Calculated properties

When Rb6CuSi2O8 (P-1) is calculated with r2SCAN, the average volume per atom is 19.0 Å³/atom.

We ran r²SCAN+rVV10 on CdZnAsBr (R3m, no. 160) and found that its average Cd Bader charge is 0.70 e, its average Zn Bader charge is 0.56 e, its average As Bader charge is -0.70 e and its average Br Bader charge is -0.56 e.

When V3W2Mo3 (Immm, no. 71) is calculated with r2SCAN, the imaginary part of the interband dielectric function at 0.5 eV is 60, the imaginary part of the interband dielectric function at 0.75 eV is 39, the imaginary part of the interband dielectric function at 1 eV is 37, the imaginary part of the interband dielectric function at 1.25 eV is 36, the imaginary part of the interband dielectric function at 1.5 eV is 32 and the imaginary part of the interband dielectric function at 2 eV is 27.

When Ti2TaC2 (C2/c, no. 15) is calculated with r2SCAN, the imaginary part of the interband dielectric function at 0.5 eV is 38, the imaginary part of the interband dielectric function at 0.75 eV is 27, the imaginary part of the interband dielectric function at 1 eV is 22, the imaginary part of the interband dielectric function at 1.25 eV is 19, the imaginary part of the interband dielectric function at 1.5 eV is 18 and the imaginary part of the interband dielectric function at 2 eV is 19.

We ran r2SCAN on TiPdCuAl (F-43m, no. 216) and found that its Ti 3d projected DOS at the Fermi level (states/eV per Ti atom) is 1.07, its Pd 4d projected DOS at the Fermi level (states/eV per Pd atom) is 0.18, its Cu 3d projected DOS at the Fermi level (states/eV per Cu atom) is 0.16 and its Al 3p projected DOS at the Fermi level (states/eV per Al atom) is 0.25.

When LaRhSbO (P4/nmm) is calculated with r2SCAN, the real relative permittivity (n² − k²) at 633 nm is 9.8 and the imaginary part of the dielectric function at 633 nm is 12.

When MoNi9Al2 (P4/mmm, no. 123) is calculated with r2SCAN, the NN Ni–Al separation is 2.46 angstrom, the d_NN(Ni–Ni) is 2.50 angstrom and the NN Mo–Ni separation is 2.51 angstrom.

We ran r²SCAN+rVV10 on Cs6O(AsO4)Br (F-43m, no. 216) and found that its electron effective mass m_n* (density of states) is 0.40 m₀, its 300 K effective density of conduction-band states N_C is 6.3e+18 cm^-3, its E_CB2 − E_CB1 is 0.86 eV, its effective mass of a hole (m*_h) is 9.9 m₀, its density-of-states mass m_d* for holes is 25 m₀ and its VB effective density of states at 300 K is 3.1e+21 cm^-3.

We ran r²SCAN+U on Be2MnF6 (C2/c, no. 15) and found that its electron effective mass m_n* (density of states) is 0.41 m₀, its 300 K effective density of conduction-band states N_C is 6.6e+18 cm^-3, its energy difference from the first conduction band to the next with the same spin is 2.85 eV, its exchange splitting between the conduction band minima of the two spin channels is 0.67 eV, its effective mass of a hole (m*_h) is 6.8 m₀ and its density-of-states mass m_d* for holes is 7.6 m₀.

When BiMgIO6 (P312, no. 149) is calculated with r2SCAN, the pressure derivative of the band gap is -1.4 meV/GPa, the computed band gap volume deformation potential is 0.18 eV, the computed direct-gap volume deformation potential a_V is 0.00 eV and the bulk modulus B is 129 GPa.

We ran r²SCAN+U on AcInPuO6 (P-31c, no. 163) and found that its Pu-site μ_spin magnitude (incl. SOC) is 2.01 μ_B and its net spin magnetic moment including spin–orbit interaction is 1.93 μB per formula unit.

When Li5BiO5 (C2/m, no. 12) is calculated with r2SCAN, the C44 is 50.0 GPa, the C55 is 40.7 GPa, the C66 is 70.3 GPa, the C15 is 4.8 GPa, the C25 is 14.5 GPa and the C35 is -12.2 GPa.

When Ba3In2NpO9 (P-3m1) is calculated with r2SCAN, the distance to the convex hull is 0.0 meV/atom, the E_coh is 5.50 eV per atom, the D_calc is 7.37 g/cc and the formation enthalpy with spin-orbit coupling is -2.797 eV per atom.

When ordered FrIn0.5Ga0.5Cl3 (Fm-3m, no. 225) is calculated with r²SCAN+rVV10, the electron effective mass m_n* (density of states) is 0.91 m₀, the 300 K effective density of conduction-band states N_C is 2.2e+19 cm^-3, the E_CB2 − E_CB1 is 3.04 eV, the effective mass of a hole (m*_h) is 0.73 m₀, the density-of-states mass m_d* for holes is 3.8 m₀ and the VB effective density of states at 300 K is 1.9e+20 cm^-3.

We ran r²SCAN shifted to the HSE06 gap + SOC on Rb3TlBr4 (I4/mmm, no. 139) and found that its photon energy at which the direct absorption coefficient reaches 1 μm⁻¹ is 3.62 eV, its computed onset–gap separation (E_onset − E_gap) is 0.00 eV, its photon energy at which the direct absorption coefficient reaches 10 μm⁻¹ is 4.27 eV, its α at 589 nm (direct transitions only) is 0.00 per μm and its maximum theoretical PV efficiency for a 0.5-micrometer-thick absorber (direct absorption only) is 0.8 %.

We ran r2SCAN on LaRh2Sn4 (Pnma) and found that its modulus of rigidity is 47.2 GPa, its Young modulus is 122 GPa, its Poisson's ratio ν is 0.30, its D_calc is 8.93 g/cc, its bulk modulus B is 98.4 GPa and its universal elastic anisotropy index is 0.24.

When Y5ScP6 (C2/m) is calculated with r2SCAN, the average volume per atom is 22.3 Å³/atom.

When AlS (C2/m) is calculated with r²SCAN+rVV10 shifted to the HSE06 gap, the computed onset–gap separation (E_onset − E_gap) is 1.13 eV, the photon energy at which the direct absorption coefficient reaches 10 μm⁻¹ is 3.96 eV, the α at 589 nm (direct transitions only) is 0.00 per μm and the maximum theoretical PV efficiency for a 0.5-micrometer-thick absorber (direct absorption only) is 0.5 %.

We ran r2SCAN on Rh2PtGe4 (C2/m) and found that its Rh 4d orbital occupancy per atom is 8.4, its band center ε_4d − E_F of occupied Rh states is -2.86 eV, its Pt 5d orbital occupancy per atom is 8.9, its band center ε_5d − E_F of occupied Pt states is -3.85 eV, its Ge 4s orbital occupancy per atom is 1.5 and its band center ε_4s − E_F of occupied Ge states is -8.66 eV.

When La2CuRuO6 (P-1, no. 2) is calculated with r²SCAN+U, the computed E_gap is 0.43 eV.

When Pt2AlSn4 (R-3m, no. 166) is calculated with r2SCAN, the unscreened Drude plasma frequency ħω_p is 4.40 eV, the smallest principal Drude plasma energy ħω_p is 3.75 eV, the first (lowest) plasmon energy is 14.36 eV, the solar absorptance at zero transmittance is 36 %, the visible light transmittance of a 10 nm film is 13 % and the hyperbolic window width is 0.00 eV.

When ScFe3Ge2 (P6/mmm, no. 191) is calculated with r2SCAN, the plasma frequency ω_p is 1.62 eV, the RMS Fermi velocity is 2.74 ×10⁵ m/s, the figure of merit ρ_0λ is 55.8 ×10⁻¹⁶ Ω m², the minimum plasma frequency is 1.43 eV, the maximum plasma frequency is 1.93 eV and the electrical resistivity times electron mean free path (ρ·λ) for transport along the best axis is 48.1 ×10⁻¹⁶ Ω m².

When ScMg3Zr2 (C2/m) is calculated with r2SCAN, the Sc-site V_zz is -1.99 ×10²¹ V/m², the EFG asymmetry (Sc) is 0.07, the abs(C_Q) for Sc is 10.6 MHz and the highest-frequency Sc NQR line is 2.26 MHz.

When MoSi2-type HfPd2 is calculated with r2SCAN, the plasma frequency ω_p is 4.82 eV, the RMS Fermi velocity is 5.04 ×10⁵ m/s, the figure of merit ρ_0λ is 11.8 ×10⁻¹⁶ Ω m², the minimum plasma frequency is 4.03 eV, the maximum plasma frequency is 5.18 eV and the electrical resistivity times electron mean free path (ρ·λ) for transport along the best axis is 10.6 ×10⁻¹⁶ Ω m².